{"formula": "low-cristobalite SiO₂ (101) facet terminated by single silanols at 4.9/nm²", "case": "N atom (in C6H17N3Zr; bonded to 2 C and Zr; one of 2 alike) of the adsorbed product of the step O-Zr(NMe2)3* + O → O-Zr(NMe2)2(NMeCH2)* + OH (earlier: Zr(NMe2)4 binds at O-H and loses NMe2 as HNMe2), adsorbed at a surface density of 0.61 × 10¹⁴ per cm²", "xc": "r²SCAN ΔSCF on r²SCAN+rVV10 geometries", "remark": "its lab check passed, but had no case like this; the product may have lower forms", "N 1s BE (vs. E_vac of the adsorbate-free surface, one-point calibration to experiment) [eV]": 402.70}
{"formula": "(1̄11) face of monoclinic-phase HfO₂ hydroxylated to 2.3 terminal and 2.3 bridging OH nm⁻² with 2.3 coadsorbed H₂O nm⁻²", "case": "N atom (in C6H18N3Zr; bonded to 2 C and Zr, and to Hf of the surface) of the adsorbed product of the step O-H* + Zr(NMe2)4 → O-Zr(NMe2)3* + HNMe2, adsorbed at a surface density of 0.76 × 10¹⁴ per cm²", "xc": "HSE06 ΔSCF on r²SCAN+rVV10 geometries", "remark": "its lab check passed, but had no case like this; the product may have lower forms", "N 1s BE (vs. E_vac of the adsorbate-free surface, one-point calibration to experiment) [eV]": 403.18}
{"formula": "β-Si3N4(0001) with 6.0 NH2 and 6.0 NH per nm²", "case": "surface N atom (bonded to H and Si, and to Si of the adsorbate; donating an H bond to N; level with the adsorbate-free surface's top heavy atom) beside the adsorbed product of the step N-Si(SiCl3)Cl2* + H → N-Si(SiCl3)Cl* + HCl (earlier: Si2Cl6 binds at N-H and loses Cl as HCl; SiCl3 = trichlorosilyl), coverage 0.67 per nm²", "xc": "r²SCAN ΔSCF on r²SCAN+rVV10 geometries", "remark": "its lab check passed, but had no case like this; the product may have lower forms", "N 1s BE (vs. E_vac of the adsorbate-free surface, one-point calibration to experiment) [eV]": 401.61, "XPS chemical shift of N 1s from the substrate component [eV]": 1.19, "initial-state part of BE(N 1s) − BE(substrate N 1s) [eV]": 1.16, "final-state contribution to the N 1s core-level shift relative to the substrate peak [eV]": 0.03}
{"formula": "bare AlN(10-10)", "case": "surface N atom (bonded to 3 Al, and to Zr of the adsorbate; 0.2 Å above the adsorbate-free surface's top heavy atom) beside reacted ZrCp(NMe2)3 (split into C9H17N2Zr (on Al and N) and C2H6N (on Al)), coverage 0.59 per nm²", "xc": "PBEsol ΔSCF on r²SCAN+rVV10 geometries", "remark": "its lab check passed, but had no case like this; other products may be lower", "N 1s BE (vs. E_vac of the adsorbate-free surface, one-point calibration to experiment) [eV]": 401.30, "XPS chemical shift of N 1s from the substrate component [eV]": -0.06}
{"formula": "bare Cu(111)", "case": "N atom (bonded to 2 C and Zr, and to Cu of the surface; one of 3 alike) of intact adsorbed ZrCp(NMe2)3, coverage 0.67 per nm²", "xc": "RPBE ΔSCF on r²SCAN+rVV10 geometries", "remark": "its lab check passed, but had no case like this", "N 1s binding energy (referenced to the Fermi level, calibrated to one measured line) [eV]": 398.47}
{"formula": "hydroxylated monoclinic ZrO2(-111), with 4.5 bridging OH per nm²", "case": "N atom (bonded to N and C) of intact adsorbed benzotriazole, coverage 0.75 per nm²", "xc": "PBEsol ΔSCF on r²SCAN+rVV10 geometries", "remark": "its lab check passed, but had no case like this; at best metastable, as a reacted form is lower; a bond of the surface opens", "N 1s BE (vs. E_vac of the adsorbate-free surface, one-point calibration to experiment) [eV]": 404.48}